First-principles data

According to AM05, ScRhZn3Cd [R3m] has a hole conductivity effective mass (directional harmonic mean) of 0.149 m_e.
According to r²SCAN+D3(BJ)-ATM, FrRb3I4 [Cmmm, orthorhombic] has a hole conductivity effective mass (directional harmonic mean) of 1.182 m_e.
At the HSE06+D3(BJ) level, MgV2Cl6 [C2/m] (remark: not the ground state; doubtful) shows a hole conductivity effective mass (directional harmonic mean) of 5.270 m_e.
According to mBJ, InGa5P6 [R3, rhombohedral] has a hole conductivity effective mass (directional harmonic mean) of 0.347 m_e.
At the r²SCAN+rVV10 level, Li2Bi2O2SSe [P4mm, tetragonal] (remark: doubtful) shows a hole conductivity effective mass (directional harmonic mean) of 0.778 m_e.
At the r2SCAN level, Ru3As2P10 [P1, triclinic] (remark: doubtful) shows a hole conductivity effective mass (directional harmonic mean) of 0.582 m_e.
At the MGGAC level, ordered Ga0.5In0.5S [R3m, rhombohedral] shows a hole conductivity effective mass (directional harmonic mean) of 0.481 m_e.
According to vdW-DF2, BaSrSn [F-43m, cubic] (remark: doubtful) has a hole conductivity effective mass (directional harmonic mean) of 0.516 m_e.